DFT results

Q: What does r²SCAN give for SrCu2Ga in #166 (wavelength: 497, thickness: 10)?
A: The difference in %R between polarizations (λ = 497 nm) is 28 points.